DFT results

GGA-PBE predicts that a N-for-O substitution (2-fold site) in orthorhombic Au2O3 (space group Fdd2) (with 16.7% nitrogen) (remark: doubtful) has a maximum local spin moment of 0.587 μB. GGA-PBE gives a neutral native Si interstitial in orthorhombic ordered TaSi0.5Ge0.5 (space group Imm2) (32 atoms/cell) a density of states N(E) averaged over approximately EF ± 0.4 eV of 0.454 states/eV per atom. PBE+D3 predicts that the (10-11) surface plane of rhombohedral AgAl (space group R-3m) (5.1 Å thick film) (remark: doubtful) has a density of states N(E) averaged over approximately EF ± 0.2 eV of 0.353 states/eV per atom. GGA-PBEsol gives a Sn-for-Al substitution in cubic CeAl2 (space group Fd-3m) (1 in every 16 substituted) a lattice parameter along the a axis of 7.905 Å, a ⟨dNN⟩ (dopant site, 6-fold coordination) of 2.874 Å and a relative change in volume per atom of 1.615 %. GGA-PBE gives the (11-20) surface plane of rhombohedral InAuSb2 (space group R3m) (4.5 Å thick film) a surface energy σ of 0.31 J/m². LDA gives the (110) surface plane of tetragonal RhTaO4 (space group I41md) (4.7 Å thick film) a CBM depth below vacuum of 6.65 eV. GGA-PBEsol predicts that the (11-20) surface plane of rhombohedral ZnGePAs (space group R3m) (5.9 Å thick film) has a density of states N(E) averaged over approximately EF ± 0.2 eV of 0.287 states/eV per atom. GGA-PBEsol gives the (100) surface plane of tetragonal W2Ni (space group I4/mmm) (8.0 Å thick film) a WF of 4.26 eV. PET-OMat-S (machine-learned potential) predicts that tetragonal HfZrTiN3 (space group I4mm) has a bulk modulus B0 of 248 GPa. r²SCAN gives a Cl-for-N substitution (next to 6 Ti) in cubic Ti3CrN4 (space group Pm-3m) (with 6.25% chlorine) a density of states N(E) averaged over approximately EF ± 0.4 eV of 0.381 states/eV per atom, a DOS spin polarization near EF of 4.72 %, a net spin magnetisation per cell of 10.68 μB and a maximum local spin moment of 2.807 μB. GFN1-xTB (tight binding) gives monoclinic ordered Sn0.1Ge0.7Si0.2 (space group Cm) a density of states N(E) averaged over approximately EF ± 0.4 eV of 0.077 states/eV per atom. r2SCAN+D3(BJ) predicts that a neutral Cu interstitial defect in monoclinic TeSe (space group P2) (24-atom simulation cell, Se-rich chemical potentials) has an E_form of 0.73 eV. SevenNet-0 (machine-learned potential) gives rhombohedral ordered ZnSe0.2Te0.8 (space group R3m) a formation energy of -0.53 eV/atom. PW91 gives a thin film exposing the (101) face of Al2Cu (slab thickness of about 10 Å) a density of states N(E) averaged over approximately EF ± 0.2 eV of 0.408 states/eV per atom. r2SCAN+D3(BJ) predicts that a B-for-C substitution (site 3 of 4) in monoclinic Zr2Ta5C7 (space group C2/m) (1 in every 21 substituted) has a density of states N(E) averaged over approximately EF ± 0.4 eV of 0.270 states/eV per atom. GGA-PBE predicts that triclinic Mg4Ge2SnSiN8 (space group P1) has a mass per unit volume of 4.242 g/cm^3, a ⟨dNN⟩ of 1.904 Å, a lattice parameter along the a axis of 5.233 Å, a cell length b of 5.590 Å, a lattice parameter c of 6.709 Å and a Si–neighbour distance averaged over the 4 closest atoms of 1.783 Å. GGA-PBE gives orthorhombic SnSi2CGe2 (space group Imm2) a formation energy of 0.20 eV/atom. HSE06@PBE predicts that rhombohedral ordered Sn0.25Si0.75C (space group R3m) has a computed largest energy gap near the Fermi level of 1.405 eV and a computed energy of the lowest unoccupied state relative to the highest occupied state of 1.405 eV. GGA-PBE predicts that the (11-20) surface plane of rhombohedral InGa2Al2Sb5 (space group R3m) (8.9 Å thick film) has an ionization potential of 4.68 eV. PET-OMat-S (machine-learned potential) predicts that monoclinic ordered Mg0.5Cd0.5Te (space group Cm) has an atomic volume of 35.4 A^3/atom. GGA-PBE predicts that rhombohedral ZnSiP2 (space group R3m) has an atomic volume of 19.9 A^3/atom. PET-OMat-S (machine-learned potential) gives HfTi2VO8 (space group P-1) an atomic volume of 11.1 A^3/atom. MACE-MPA-0 (machine-learned potential) gives the (11-20) surface plane of trigonal LaYO3 (space group P3m1) (5.7 Å thick film) a surface energy σ of 1.18 J/m². GGA-PBE gives the (001) surface of orthorhombic MnP (space group Pnma) (5.8 Å film) a density of states N(E) averaged over approximately EF ± 0.2 eV of 0.814 states/eV per atom, a DOS spin polarization near EF of -36.88 % and a maximum local spin moment of 2.347 μB.